Q: What does r2SCAN meta-GGA give for Hg4SrBiAs [R3m] (1 + 1 superlattice)?
A: The computed band gap is 0.00 eV.

Q: What does PBE0 give for rock-salt CaO [Fm-3m]?
A: The computed band gap is 6.04 eV.
Measurements on it find a band gap of 7.0 eV.

Q: What does DFT (PBEsol) give for Ga1 Pd1 Zr1 [P63/mmc]?
A: The computed band gap is 0.00 eV.

Q: What does DFT (PBEsol) give for Cr2B3 [Cmcm]?
A: The computed band gap is 0.00 eV.

Q: What does N12 give for C2 Hf2 S1 Se1 Zr2 [P-6m2] (superlattice period 1 + 1)?
A: The computed band gap is 0.00 eV.

Task: estimate the DFT (PBEsol) result for cubic CaGeO3 perovskite.
Answer: computed band gap 0.87 eV

Q: What does DFT (PBEsol) give for Ge2 La1 Ni1 [Cmcm]?
A: The computed band gap is 0.00 eV.

Q: What does DFT-LDA give for Ca1 Fe2 Ni3 [P6/mmm]?
A: The computed band gap is 0.00 eV.

Task: estimate the HSE06 hybrid DFT result for Pt6AgAu [P4/mmm] (1 + 1 superlattice).
Answer: computed band gap 0.00 eV

Task: estimate the PBEsol+DMFT result for Cr1 Li2 Se4 Ti1 [P2/m].
Answer: computed band gap 0.00 eV

Q: What does TASK give for Pb1 S2 [I4/mcm]?
A: The computed band gap is 0.93 eV.

Task: estimate the HSE06 hybrid DFT result for Hf1 S1 Se2 Ta1 Te1 [Pm] (superlattice period 2 + 2).
Answer: computed band gap 0.00 eV

Q: What does HSE06 hybrid DFT give for Au1 Cs1 S1 Se1 [Pmc21] (superlattice period 2 + 2)?
A: The computed band gap is 1.97 eV.

Task: estimate the HSE06 hybrid DFT result for Al1 Ni1 Pd1 [P4/mbm] (superlattice period 1 + 1).
Answer: computed band gap 0.00 eV

Task: estimate the DFT (PBEsol) result for Ta1 Ti1 [P-3m1] (superlattice period 2 + 2).
Answer: computed band gap 0.00 eV

Task: estimate the SOGGA result for ordered IrSn0.5Ge0.5 [Pbcm] (superlattice period 2 + 2).
Answer: computed band gap 0.00 eV

Task: estimate the HSE06 hybrid DFT result for Mg2RuCu [P4/mmm].
Answer: computed band gap 0.00 eV

Task: estimate the r2SCAN meta-GGA result for Bi1 Nb1 Ti1 [P4/nmm].
Answer: computed band gap 0.00 eV

Task: estimate the WC result for Cu3 P2 Y1 [P-3m1].
Answer: computed band gap 0.00 eV

Q: What does HSE06 hybrid DFT give for RuC [P-6m2]?
A: The computed band gap is 0.00 eV.

Task: estimate the vdW-DF-cx result for Au6 Ba1 Ca1 Ga2 [P4mm] (superlattice period 1 + 1).
Answer: computed band gap 0.00 eV

Task: estimate the DFT (PBEsol) result for HfCoNiSi3 [R3m].
Answer: computed band gap 0.00 eV

Q: What does WC give for Cl1 I1 O4 Pb2 Sb2 [Amm2]?
A: The computed band gap is 1.85 eV.

Task: estimate the QSGW result for Ge1 O4 Zr1 [I41/amd].
Answer: computed band gap 7.92 eV

Q: What does r2SCAN meta-GGA give for Al2 Pd1 Pt1 Y4 [Pmm2] (superlattice period 2 + 2)?
A: The computed band gap is 0.00 eV.

Task: estimate the r2SCAN meta-GGA result for Ca1 Cu1 Sb1 [F-43m] (remark: doubtful: the gap is so narrow that the bands may be crossed or inverted).
Answer: computed band gap 0.06 eV

Q: What does HSE06 hybrid DFT give for Cu3 Si1 Sr1 [P4/nmm]?
A: The computed band gap is 0.00 eV.

Q: What does r2SCAN meta-GGA give for tetragonal zircon BiVO4 [I41/amd]?
A: The computed band gap is 2.84 eV.

Q: What does HSE06 hybrid DFT give for Co1 Ir1 Mn2 Pt4 [P4/mmm] (superlattice period 2 + 2) (remark: not the ground state)?
A: The computed band gap is 0.00 eV.

Q: What does LAK give for Sc1 Se2 [P4/nmm]?
A: The computed band gap is 0.00 eV.

Task: estimate the r2SCAN meta-GGA result for TaTiMn4B2 [C2/m] (2 + 2 superlattice).
Answer: computed band gap 0.00 eV

Q: What does OFR2 give for Au1 Y2 Zn1 [Pmma]?
A: The computed band gap is 0.00 eV.